DFT results

Within PBEsol ΔSCF on r2SCAN+rVV10 geometries, an In atom (in C10H14InO4; bonded to 4 O, and to 2 O of the surface) of the adsorbed product of the step O-H* + In(acac)3 → O-In(acac)2* + Hacac on non-crystalline InGaZnO$_4$ carrying 6.9 OH per nm² of surface (adsorbate coverage of 0.86 per nm²) (remark: its lab check passed, but had no case like this; one small patch, and a learned potential made the glass; the surface is metastable, as it has a lower form; its calibration, in a metal, may not carry over; the product may have lower forms) is found to have a binding energy E$_b$ of the indium 3d5/2 level with respect to the vacuum level of the surface without adsorbates (calibrated to one measured line) of 449.36 eV.
Within r2SCAN ΔSCF on r2SCAN+rVV10 geometries, a surface In atom (bonded to 5 O, and to S of the adsorbate; 0.8 Å below the adsorbate-free surface's top heavy atom; one of 2 alike) beside reacted EtSH (split into C2H5S (on In) and H (on O)) on bare bixbyite In2O3(111) (coverage 0.56 per nm²) (remark: its lab check passed, but had no case like this; its calibration, in a metal, may not carry over; other products may be lower) is found to have a binding energy E$_b$ of the indium 3d5/2 level with respect to the vacuum level of the surface without adsorbates (calibrated to one measured line) of 449.41 eV.
Within HSE06 ΔSCF on r2SCAN+rVV10 geometries, an In atom (in CH3In; bonded to C, and to 2 Si of the surface) of reacted InMe3 (split into CH3In (on Si) and 2 × CH3 (on Si)) on Si(100)-(2×1), with one H on each dimer atom (coverage 0.85 per nm²) (remark: its lab check passed, but had no case like this; its calibration, in a metal, may not carry over; other products may be lower) is found to have a binding energy E$_b$ of the indium 3d5/2 level with respect to the vacuum level of the surface without adsorbates (calibrated to one measured line) of 449.14 eV.
An In atom (in C2H6In; bonded to 2 C, and to 3 Rh of the surface) of the adsorbed product of the step InMe3 → InMe2* + Me* on pristine Rh(111) (adsorbate coverage of 1.01 per nm²) was studied in RPBE ΔSCF on r2SCAN+rVV10 geometries (remark: its lab check passed, but had no case like this; its calibration, in a metal, may not carry over; the product may have lower forms), where its In 3d5/2 binding energy (referenced to the Fermi level, calibrated to one measured line) equals 443.36 eV.
Within HSE06 ΔSCF on r2SCAN+rVV10 geometries, an In atom (bonded to 3 Cl, and to 2 O of the surface) of intact adsorbed InCl3 on hydroxylated α-Al2O3(0001), with 15.3 bridging OH per nm² (coverage 0.73 per nm²) (remark: its lab check passed, but had no case like this; its calibration, in a metal, may not carry over) is found to have a binding energy E$_b$ of the indium 3d5/2 level with respect to the vacuum level of the surface without adsorbates (calibrated to one measured line) of 449.37 eV.
A surface In atom (bonded to 3 P, and to C of the adsorbate; 0.1 Å below the adsorbate-free surface's top heavy atom) beside reacted GaMe3 (split into C2H6Ga (on P) and CH3 (on In)) on clean InP(110) (adsorbate coverage of 0.68 per nm²) was studied in PBEsol ΔSCF on r2SCAN+rVV10 geometries (remark: its lab check passed, but had no case like this; its calibration, in a metal, may not carry over; other products may be lower), where its binding energy E$_b$ of the indium 3d5/2 level with respect to the vacuum level of the surface without adsorbates (calibrated to one measured line) equals 448.78 eV.
Within PBEsol ΔSCF on r2SCAN+rVV10 geometries, an In atom (in CH5InN; bonded to N and C, and to 3 N of the surface) of the adsorbed product of the step N-InMe2* + NH3 → N-InMe(NH2)* + CH4 (earlier: InMe3 binds at N-H and loses Me as CH4) on NH$_2$/NH-terminated β-Si$_3$N$_4$(0001) with 6.0 NH$_2$ nm⁻² and 6.0 NH nm⁻² (adsorbate coverage of 0.67 per nm²) (remark: its lab check passed, but had no case like this; its calibration, in a metal, may not carry over; the product may have lower forms) is found to have a binding energy E$_b$ of the indium 3d5/2 level with respect to the vacuum level of the surface without adsorbates (calibrated to one measured line) of 447.95 eV.
An In atom (in C2H6In; bonded to 2 C, and to O of the surface) of reacted InMe3 (split into C2H6In (on O) and CH3 (on Si)) on a-SiO$_2$ with CH$_3$ bonded to surface Si at 4.1 groups/nm² (adsorbate coverage of 0.69 per nm²) was studied in HSE06 ΔSCF on r2SCAN+rVV10 geometries (remark: its lab check passed, but had no case like this; one small patch, and a learned potential made the glass; its calibration, in a metal, may not carry over; other products may be lower), where its binding energy E$_b$ of the indium 3d5/2 level with respect to the vacuum level of the surface without adsorbates (calibrated to one measured line) equals 450.58 eV.
An In atom (in C2H6In; bonded to 2 C, and to 3 Ru of the surface) of the adsorbed product of the step InMe3 → InMe2* + Me* on pristine Ru(0001) (adsorbate coverage of 0.99 per nm²) was studied in PBEsol ΔSCF on r2SCAN+rVV10 geometries (remark: its lab check passed, but had no case like this; its calibration, in a metal, may not carry over; the product may have lower forms), where its In 3d5/2 binding energy (referenced to the Fermi level, calibrated to one measured line) equals 443.46 eV.
Within r2SCAN ΔSCF on r2SCAN+rVV10 geometries, clean InAs(110) (remark: its calibration, in a metal, may not carry over) is found to have a bulk-like In 3d5/2 binding energy at about 5 Å depth (vacuum-level reference, calibrated using one measured line) of 449.02 eV and a bulk-like As 3d5/2 binding energy at about 5 Å depth (vacuum-level reference, calibrated using one measured line) of 45.34 eV.
Within PBEsol ΔSCF on r2SCAN+rVV10 geometries, an In atom (bonded to 3 C, and to O of the surface) of intact adsorbed InMe3 on Mo(110) surface with a 1/2 ML (2×1) oxygen overlayer in threefold sites (adsorbate coverage of 0.89 per nm²) (remark: its lab check passed, but had no case like this; its calibration, in a metal, may not carry over; at best metastable, as a reacted form is lower) is found to have an In 3d5/2 binding energy (referenced to the Fermi level, calibrated to one measured line) of 443.53 eV.